First-principles data

[BEEF-vdW] gold indium oxide (AuInO2) (R-3m) (remark: without LO-TO splitting): highest Γ-point phonon frequency = 578 cm^-1
[PBEsol] LaY2LuO6 (P3m1), -1.5% biaxial strain in the (0001) plane, other dimensions held (remark: without LO-TO splitting): highest Γ-point phonon frequency = 555 cm^-1
[r2SCAN] In2Al2N3P (Cm), +1.5% axial strain in the [001] direction (remark: without LO-TO splitting): highest Γ-point phonon frequency = 682 cm^-1
[GAM] LiICl2 (P6_3/mmc) (remark: without LO-TO splitting): highest Γ-point phonon frequency = 278 cm^-1